{"compound": "YPSe3S", "space_group": "P-1", "method": "r2SCAN+rVV10", "hole density-of-states effective mass [m_0]": 2.8, "effective DOS N_v (T = 300 K) [cm⁻³]": 1.2e+20, "energy separation between the two highest valence bands [eV]": 0.05}
{"compound": "magnesium chromium chloride (MgCrCl4)", "space_group": "C2/c", "method": "r2SCAN+U+rVV10", "hole density-of-states effective mass [m_0]": 8.6, "effective DOS N_v (T = 300 K) [cm⁻³]": 6.4e+20, "spacing between the uppermost valence band and the next one of like spin [eV]": 0.00}
{"compound": "yttrium chloride", "space_group": "C2/m", "method": "r2SCAN+rVV10", "hole density-of-states effective mass [m_0]": 3.0, "effective DOS N_v (T = 300 K) [cm⁻³]": 1.3e+20, "energy separation between the two highest valence bands [eV]": 0.19}
{"compound": "InSbSeS2", "space_group": "P2_1/m", "method": "r2SCAN+rVV10", "hole density-of-states effective mass [m_0]": 1.8, "effective DOS N_v (T = 300 K) [cm⁻³]": 5.8e+19, "energy separation between the two highest valence bands [eV]": 0.00}
{"compound": "MoNF3", "space_group": "P-1", "method": "r2SCAN+rVV10", "hole density-of-states effective mass [m_0]": 8.4, "effective DOS N_v (T = 300 K) [cm⁻³]": 6.1e+20, "energy separation between the two highest valence bands [eV]": 0.33}
{"compound": "CoPO3F·3H2O", "space_group": "P-1", "method": "r2SCAN+U+rVV10", "hole density-of-states effective mass [m_0]": 5.3, "effective DOS N_v (T = 300 K) [cm⁻³]": 3e+20, "spacing between the uppermost valence band and the next one of like spin [eV]": 0.09, "separation of the valence-band edges of the two spin channels [eV]": 0.24}
{"compound": "C7H7MgNO6", "space_group": "C2/c", "method": "r2SCAN+rVV10", "hole density-of-states effective mass [m_0]": 7.7, "effective DOS N_v (T = 300 K) [cm⁻³]": 5.4e+20, "energy separation between the two highest valence bands [eV]": 0.00}
{"compound": "anorpiment (As2S3)", "space_group": "P-1", "method": "r2SCAN+rVV10", "hole density-of-states effective mass [m_0]": 1.6, "effective DOS N_v (T = 300 K) [cm⁻³]": 5.3e+19, "energy separation between the two highest valence bands [eV]": 0.26}
{"compound": "strontium lead oxide (SrPbO2)", "space_group": "P2_1/m", "method": "r2SCAN+rVV10", "hole density-of-states effective mass [m_0]": 4.2, "effective DOS N_v (T = 300 K) [cm⁻³]": 2.2e+20, "energy separation between the two highest valence bands [eV]": 0.11}
{"compound": "InPbBr2F", "space_group": "Pmmn", "method": "r2SCAN+rVV10", "hole density-of-states effective mass [m_0]": 1.3, "effective DOS N_v (T = 300 K) [cm⁻³]": 3.8e+19, "energy separation between the two highest valence bands [eV]": 0.00}
{"compound": "indium gallium fluoride (In2GaF5)", "space_group": "C2/c", "method": "r2SCAN+rVV10", "hole density-of-states effective mass [m_0]": 3.3, "effective DOS N_v (T = 300 K) [cm⁻³]": 1.5e+20, "energy separation between the two highest valence bands [eV]": 0.19}
{"compound": "C7H9N2NaO6", "space_group": "P-1", "method": "r2SCAN+rVV10", "hole density-of-states effective mass [m_0]": 8.1, "effective DOS N_v (T = 300 K) [cm⁻³]": 5.8e+20, "energy separation between the two highest valence bands [eV]": 0.62}